First-principles data

Crystal; Space group; Method; Result; lab value
V₂O₅; #129; r2SCAN, of the electrons alone, at long wavelengths; "birefringence δ 0.523; refractive index (RI) 2.349"; V2O5 (Pmmn): refractive index 2.42
Be₂TcSc; #225; r2SCAN meta-GGA; "ρ 5.23 g/cm³; ΔE vs. competing phases 257 meV/atom; energy of cohesion 4.53 eV/atom; density of states at the Fermi level 0.69 per eV per atom"; -
LiCu5P2; Immm; r2SCAN meta-GGA; "unscreened plasma frequency ωp from the r²SCAN functional 4.80 eV; line resistivity at 8 nm linewidth and 300 K (square cross-section, r2SCAN) 26.0 uOhm cm; phonon contribution to the electrical resistivity at 77 K (Ziman formula) 2.26 uOhm cm; phonon-limited (1/ρ)(dρ/dT) at T = 300 K from r2SCAN 0.374 % per K; electron transport lifetime τtr at 300 K (Drude model, r2SCAN) 14.1 fs; resistivity ratio of the least conductive to the most conductive direction at the r2SCAN level 1.93"; -
mackinawite (FeS); -; r2SCAN meta-GGA; me* 1.81 m0; -